First-principles data

[DFT-r2SCAN] CaPd3Ge [P4mm]: field gradient Vzz (Ca) = 0.82 ×10²¹ V/m², field gradient's asymmetry (Ca) = 0.00, quadrupole coupling size (Ca) = 0.809 MHz, highest NQR line (Ca) = 0.173 MHz, field gradient Vzz (Ge) = -8.54 ×10²¹ V/m², field gradient's asymmetry (Ge) = 0.00
[r2SCAN+rVV10] KTlAgI3 [P2_1/m]: field gradient Vzz (K) = -0.47 ×10²¹ V/m², field gradient's asymmetry (K) = 0.71, quadrupole coupling size (K) = 0.683 MHz, highest NQR line (K) = 0.369 MHz, field gradient Vzz (Tl) = 8.06 ×10²¹ V/m², field gradient's asymmetry (Tl) = 0.26
[DFT-r2SCAN] LaPdAl2Ge [I4mm]: field gradient Vzz (Ge) = -0.76 ×10²¹ V/m², field gradient's asymmetry (Ge) = 0.00, quadrupole coupling size (Ge) = 3.60 MHz, highest NQR line (Ge) = 0.599 MHz
[DFT-r2SCAN] ErCoSi2 [Cmcm]: field gradient Vzz (Co) = -0.65 ×10²¹ V/m², field gradient's asymmetry (Co) = 0.65, quadrupole coupling size (Co) = 6.59 MHz, highest NQR line (Co) = 1.35 MHz
[DFT-r2SCAN] La3MgIn3 [C2/m]: field gradient Vzz (Mg) = -0.78 ×10²¹ V/m², field gradient's asymmetry (Mg) = 0.61, quadrupole coupling size (Mg) = 3.75 MHz, highest NQR line (Mg) = 1.06 MHz
[r2SCAN+U] CaNi2O4 [C2/c]: field gradient Vzz (Ca) = 4.24 ×10²¹ V/m², field gradient's asymmetry (Ca) = 0.27, quadrupole coupling size (Ca) = 4.19 MHz, highest NQR line (Ca) = 0.891 MHz
[r2SCAN+rVV10] Hf2I3Br3 [P-62m]: field gradient Vzz (Hf) = -29.8 ×10²¹ V/m², field gradient's asymmetry (Hf) = 0.00, quadrupole coupling size (Hf) = 2427 MHz, highest NQR line (Hf) = 520 MHz, field gradient Vzz (I) = 15.7 ×10²¹ V/m², field gradient's asymmetry (I) = 0.90
[DFT-r2SCAN] ZrCoP [Pnma]: field gradient Vzz (Zr) = -3.81 ×10²¹ V/m², field gradient's asymmetry (Zr) = 0.13, quadrupole coupling size (Zr) = 16.2 MHz, highest NQR line (Zr) = 4.85 MHz, field gradient Vzz (Co) = 1.95 ×10²¹ V/m², field gradient's asymmetry (Co) = 0.29